When Se52Sb48 glass is calculated with r2SCAN+rVV10 (remark: a learned potential made the glass; this method failed its lab check; its conductivities tend to be low), the AF thermal conductivity at 600 K is 0.172 W m-1 K-1.
When Al2O3-TiO2-Ta2O5 glass (23 mol% TiO2 and 4.4 mol% Ta2O5, balance Al2O3) is calculated with r2SCAN+rVV10 (remark: a learned potential made the glass; this method failed its lab check; its conductivities tend to be low), the AF thermal conductivity at 100 K is 0.502 W m-1 K-1, the AF thermal conductivity at 150 K is 0.808 W m-1 K-1, the AF thermal conductivity at 200 K is 1.05 W m-1 K-1, the AF thermal conductivity at 250 K is 1.23 W m-1 K-1, the AF thermal conductivity at 400 K is 1.53 W m-1 K-1 and the AF thermal conductivity at 500 K is 1.63 W m-1 K-1.